Computed values

## C dangling bond with three Si back-bonds and added CH3 near the SiO2 interface on the polar faces of 4H-SiC, 0.9 Å into the 4H-SiC from interface 2, the C face, (000-1), of 4H-SiC against SiO2
DFT-HSE06 results
remark: one site in one model; the site was built around H, so may be tight; a lower structure may be missing; its depth differs with its charge; not checked against measurements
binding energy (positive if bound) relative to a free CH3 radical (charge 0 before and after): 2.35 eV
binding energy (positive if bound) relative to a free CH3 radical (Fermi level at the VBM of 4H-SiC): 2.35 eV
binding energy (positive if bound) relative to a free CH3 radical (Fermi level at mid-gap of 4H-SiC): 2.35 eV
binding energy (positive if bound) relative to a free CH3 radical (Fermi level at the CBM of 4H-SiC): 1.05 eV